DFT results

| compound | method | remark | result |
|---|---|---|---|
| Sc3In on N-terminated diamond(110) | r2SCAN with HSE06 band edges | this method failed its lab check | electron injection barrier 2.27 eV; hole injection barrier 3.02 eV |
| AlGaAs2–a-Zr0.9Hf0.1O1.71N0.19 interface | r2SCAN with hybrid band edges | a learned potential made the glass; this method failed its lab check | conduction band offset (Zr0.9Hf0.1O1.71N0.19 relative to AlGaAs2) 0.636 eV; valence band offset (barrier for holes) 2.348 eV |
| Cd2SeTe(110) covered by Ti2Ga3 | r2SCAN with HSE06 band edges | this method failed its lab check | electron injection barrier -0.22 eV; hole injection barrier 1.32 eV |
| cubic ZrB12(110)/cubic Y2O3(110) | r2SCAN+rVV10 with HSE06 band edges | this method failed a lab check: a barrier's change between two metals on one substrate | electron injection barrier 1.78 eV; hole injection barrier 3.90 eV |
| Ge(110) covered by Ni3B | r2SCAN with HSE06 band edges | this method failed its lab check | electron injection barrier 0.58 eV; hole injection barrier 0.07 eV |
| cubic Fe(110)/cubic YN(100) | r2SCAN+rVV10 with HSE06 band edges | this method failed a lab check: a barrier's change between two metals on one substrate | electron injection barrier -0.19 eV; hole injection barrier 1.25 eV |
| cubic PdCu3(100)/trigonal HfS2(0001) | r2SCAN+rVV10 with HSE06 band edges | this method failed a lab check: a barrier's change between two metals on one substrate | electron injection barrier 0.27 eV; hole injection barrier 1.58 eV |
| Cu3Se2 on 3C-SiC(001) | r2SCAN with HSE06 band edges | this method failed its lab check | electron injection barrier -0.23 eV; hole injection barrier 2.46 eV |